Computed values

compound  symmetry  system  method  remark  result
La2ZnIrO6  P21/c  (010) surface, 5.7 Å film  r2SCAN+D3(BJ)  -  E_surf 1.6 J m-2
Sr3CaZn2  -  (110) film, about 8 Å thick, with Cd for the outermost Ca  PBEsol  -  electronic density of states near the Fermi level (within about 0.2 eV) 0.918 states/eV per atom
monoclinic Ag₃AuMg  #15  Al_{Mg} center, 1 out of 6  r²SCAN  -  electronic density of states near the Fermi level (within about 0.4 eV) 0.268 states/eV per atom
orthorhombic PdSbZr  #62  Zr_{Pd}× center, 24-atom supercell  r²SCAN  -  electronic density of states near the Fermi level (within about 0.4 eV) 0.538 states/eV per atom
orthorhombic La₂N₃OTa  #71  (100) surface plane, thickness t = 4.0 Å  HSE06  -  average nearest-neighbor distance ⟨dNN⟩ 2.094 Å; separation of the film's two opposite outermost atomic planes 3.285 Å; shortest interatomic distance 1.882 Å
Rb2ScInCl6  R-3  -  HSE06  -  unit-cell edge length a 7.912 Å; lattice parameter c 18.16 Å
orthorhombic Al₆Ni₅Pt  #65  -  r²SCAN  -  unit-cell edge length a 4.098 Å; lattice parameter b 12.31 Å; lattice parameter c 5.814 Å; ρ 7.366 g cm⁻³; average nearest-neighbor distance ⟨dNN⟩ 2.476 Å; shortest interatomic distance 2.455 Å
rhombohedral ordered ZrW₀.₅Mo₁.₅  #166  W_{Zr}× center, 24-atom supercell  r²SCAN  -  electronic density of states near the Fermi level (within about 0.4 eV) 0.550 states/eV per atom
orthorhombic Ag₂CdGeSe₃Te  #38  -  LDA  -  electronic density of states near the Fermi level (within about 0.4 eV) 0.302 states/eV per atom
trigonal AlCu₂  #164  (10-10) surface plane, thickness t = 7.1 Å  LDA  doubtful: it includes the strain energy of another functional's geometry  E_surf 1.6 J m-2
Au8AgIn2  Immm  -  EV93  -  electronic density of states near the Fermi level (within about 0.4 eV) 0.318 states/eV per atom
tetragonal NiP₂Y  #119  -  PBEsol  -  electronic density of states near the Fermi level (within about 0.2 eV) 0.314 states/eV per atom; average Fermi velocity 6.085 10⁵ m/s; Voigt–Reuss–Hill shear modulus 86.85 GPa; polycrystalline Young's modulus (Hill) 214.2 GPa; elastic modulus C11 228.0 GPa; elastic modulus C12 89.12 GPa
trigonal ordered GaTe₀.₇₅S₀.₂₅  #164  Zn_{Ga} center (site 2 of 4), 1 out of 24  SevenNet-l3i5 (machine-learned potential)  doubtful: it includes the strain energy of another functional's geometry  substitutional energy 0.5 eV
tetragonal Ag₃Zr₂  #129  -  r²SCAN  -  unit-cell edge length a 3.515 Å; lattice parameter c 15.64 Å; ρ 8.700 g cm⁻³; average nearest-neighbor distance ⟨dNN⟩ 2.897 Å; shortest interatomic distance 2.853 Å
rhombohedral CsHf₄K₃Te₈  #160  -  HSE06  -  calculated band gap Eg 0.0 eV
orthorhombic GeNb₂Ta₃  #65  -  LDA  doubtful: it includes the strain energy of another functional's geometry  formation energy per atom -0.1 eV/atom
Cr5Al  P4/mmm  -  MACE-MPA-0 (machine-learned potential)  -  lowest Γ-point phonon frequency excluding acoustic modes (imaginary reported as negative) 110.0 cm⁻¹
orthorhombic Al₄CuPdSc₂  #38  (110) surface plane, thickness t = 8.8 Å  r²SCAN  -  workfunction 4.3 eV
double perovskite In₂MnNiO₆  -  -  PBEsol  -  net magnetization 0.5 μB per atom
tetragonal MoRh₂Ti₃  #123  (110) surface plane, thickness t = 4.4 Å  PBEsol  -  E_surf 2.3 J m-2
tetragonal Hf₄N₅  #87  V_{Hf}× center, 36-atom supercell  GAM  -  electronic density of states near the Fermi level (within about 0.4 eV) 0.003 states/eV per atom
cubic AsCu₃S₄  #215  Be_{Cu} center, 1 out of 12  r²SCAN  -  unit-cell edge length a 5.249 Å; average of the 4 shortest interatomic distances from the doping site 2.121 Å; ΔV_atom/V_atom -0.455 %
trigonal CGe₅  #164  Cᵢ× center, 36-atom cell, Ge-rich growth conditions  SevenNet-l3i5 (machine-learned potential)  doubtful: it relaxed to a cell whose proportions differ from the given one's by over 8%  energy of formation -0.8 eV
hexagonal Ga₂Mg  #194  (0001) surface plane, thickness t = 10.2 Å  r2SCAN+SOC  -  workfunction 4.6 eV
MoCoP  Pnma  -  r2SCAN+rVV10  -  electronic density of states near the Fermi level (within about 0.4 eV) 0.614 states/eV per atom
post-perovskite magnesium metagermanate  #63  Au_{Ge} center, 1 out of 6  PET-OMat-S (machine-learned potential)  -  substitutional energy 5.9 eV
orthorhombic AlGa₄PSb₄  #44  (100) surface plane, thickness t = 4.2 Å  r²SCAN  -  ionisation energy 5.0 eV
Ba2Au3  R-3m  (10-11) surface, 12.2 Å film  PBEsol+D3  -  workfunction 2.0 eV
tetragonal Ag₂Al₂Y  #129  (110) surface plane, thickness t = 4.2 Å  r²SCAN  doubtful  electronic density of states near the Fermi level (within about 0.2 eV) 0.830 states/eV per atom
monoclinic Al₄As₅In₄Sb₃  #8  S_{As} center (site 3 of 5), 1 out of 10  HSE06  -  calculated largest eigenvalue gap in the neighborhood of the Fermi level 0.521 eV; calculated energy separation between the highest filled and lowest empty states 0.000 eV
tetragonal CMgNi₂Ru  #123  -  r2SCAN+rVV10  doubtful: the average over energy may be far from the value at the Fermi level itself, and can even change the other way  electronic density of states near the Fermi level (within about 0.4 eV) 0.431 states/eV per atom
monoclinic Pb₃S₂Se  #11  (010) surface plane, thickness t = 9.0 Å  PBEsol  -  E_surf 0.3 J m-2